Compound; Symmetry; Theory; Result
AgIn2Sn; P4/mmm; DFT-r2SCAN; "plasma frequency 8.50 eV; rms Fermi velocity 13.1 ×10⁵ m/s; resistivity times mean free path 9.37 ×10⁻¹⁶ Ω m²; lowest plasma frequency 7.89 eV; highest plasma frequency 8.80 eV; resistivity times mean free path along best axis 8.94 ×10⁻¹⁶ Ω m²"
Ir3Ga4; R-3m; DFT-r2SCAN; nearest neighbours (Ir–Ga) 2.50 Å
monoclinic Rb2Hg2SnBr8; C2/m; r²SCAN+rVV10; "mean Bader basin volume (Rb) 28.4 Å³; mean Bader basin volume (Hg) 25.5 Å³; mean Bader basin volume (Sn) 23.7 Å³; mean Bader basin volume (Br) 37.9 Å³"
monoclinic CaCu(SeO3)2; C2/c; DFT-r2SCAN; energy of formation -1.42 eV/atom
Ta3Cr8Si8; Pnma; DFT-r2SCAN; "states at the Fermi level per eV per atom of its element (Ta 5d) 0.55; states at the Fermi level per eV per atom of its element (Cr 3d) 0.91; states at the Fermi level per eV per atom of its element (Si 3p) 0.097"
NdSb; Fm-3m; r²SCAN+rVV10; "reflectance (450 nm) 38 %; reflectance (550 nm) 38 %; reflectance (633 nm) 38 %; reflectance (650 nm) 38 %"
Ho2ReB6; Pbam; DFT-r2SCAN; "permittivity at 633 nm (ε1) 10; permittivity at 633 nm (ε2) 12"
monoclinic InAlSe3; C2/m; r²SCAN+rVV10; "hole mass (at 14° from a) 0.69 m_e; hole mass (at 14° from the normal to the ab plane) 3.7 m_e; hole mass (along b) 4.2 m_e"
RbCuAuBr6; P1; r²SCAN+rVV10; magnetisation 0.041 T
monoclinic Y4SbAs2P; P2/m; r²SCAN+rVV10; "states at the Fermi level per eV per atom of its element (Y 4d) 0.093; states at the Fermi level per eV per atom of its element (Sb 5s) 0.00; states at the Fermi level per eV per atom of its element (Sb 5p) 0.094; states at the Fermi level per eV per atom of its element (As 4s) 0.00; states at the Fermi level per eV per atom of its element (As 4p) 0.071; states at the Fermi level per eV per atom of its element (P 3p) 0.067"
tetragonal LaCoRuGe2; I-4m2; DFT-r2SCAN; "electrons per atom (filled shells, Ru 4d) 7.5; band centre from the Fermi level (filled shells, Ru 4d) -2.53 eV; electrons per atom (filled shells, Ge 4s) 1.3; band centre from the Fermi level (filled shells, Ge 4s) -9.22 eV; electrons per atom (filled shells, Ge 4p) 2.8; band centre from the Fermi level (filled shells, Ge 4p) -3.36 eV"
monoclinic Cs2LaAcO4; P2/m; DFT-r2SCAN; distance to the next valence band 0.00 eV
ScAgAl; P-6m2; DFT-r2SCAN; "elastic constant (C11) 185 GPa; elastic constant (C12) 60.4 GPa; elastic constant (C13) 55.4 GPa; elastic constant (C33) 119 GPa; elastic constant (C44) 48.8 GPa"
NaBa4F10; C2/m; r²SCAN shifted to the HSE06 gap; "refractive index at long wavelengths 1.50; electronic permittivity 2.24; refractive index at 589 nm 1.51; birefringence at long wavelengths 0.092; birefringence at 589 nm 0.111; Abbe number 42"
Mg4Co7As6; Im-3m; DFT-r2SCAN; "magnetisation 0.015 T; spin polarisation at Fermi level 10 %"
trigonal Zn2InSb2; P-3m1; r²SCAN+rVV10; states at Fermi level with spin-orbit coupling 0.31 per eV per atom
rhombohedral Na2CaPbF6; R3; DFT-HSE06; calculated band gap 6.17 eV
monoclinic AmTiSiO5; Cc; r²SCAN+U; "hole mass (along b) 7.7 m_e; hole mass (along a) 10 m_e"
monoclinic La3Rh2Ge4; C2/m; DFT-r2SCAN; "electrons per atom (filled shells, La 5d) 2.0; band centre from the Fermi level (filled shells, La 5d) -2.34 eV; electrons per atom (filled shells, La 4f) 0.2; band centre from the Fermi level (filled shells, La 4f) -1.55 eV; electrons per atom (filled shells, Rh 4d) 8.4; band centre from the Fermi level (filled shells, Rh 4d) -2.39 eV"
monoclinic K2VBr5; C2; r²SCAN+U+rVV10; net moment 0.00 μB/atom
SrMgZnSi2; I-4m2; DFT-r2SCAN; "nearest neighbours (Si–Si) 2.41 Å; nearest neighbours (Mg–Si) 2.64 Å; nearest neighbours (Zn–Si) 2.64 Å; nearest neighbours (Sr–Si) 3.33 Å"
triclinic C24H26N6O4; P-1; r²SCAN+rVV10; "mean Bader charge (C) 0.41 e; mean Bader charge (H) 0.11 e; mean Bader charge (O) -1.26 e; mean Bader charge (N) -1.29 e"
hexagonal Ta2Zn3Al; P6_3/mmc; DFT-r2SCAN; "shear modulus 111 GPa; Young's modulus 272 GPa; Poisson ratio 0.23; density 11 g/cm³; hydrostatic bulk modulus 169 GPa; universal anisotropy index 0.03"
monoclinic MnV2Se4; C2/m; DFT-r2SCAN; "shear modulus 38.8 GPa; Young's modulus 97.1 GPa; Poisson ratio 0.25; density 5.57 g/cm³; hydrostatic bulk modulus 64.7 GPa; universal anisotropy index 0.31"